First-principles data

With DFT (PBE), we obtain for AlScO<sub>3</sub> (P4/mbm, No. 127) a longitudinal speed of sound in a polycrystal of 9.305 km/s, a transverse speed of sound in a polycrystal of 5.383 km/s and an elastic Debye temperature of 836.1 K. Experiment gives AlScO3 (Pnma) a transverse speed of sound of 4.86 km/s (polycrystal, bulk density 4.15 g/cm3). Experiment gives AlScO3 (perovskite, Pnma) a longitudinal speed of sound of 10.08 km/s (isotropic aggregate value).
Calculations on Er₄NiGa₁₂ (Im3̄m) with DFT (PBE) yield an energy of formation of -0.55 eV/atom.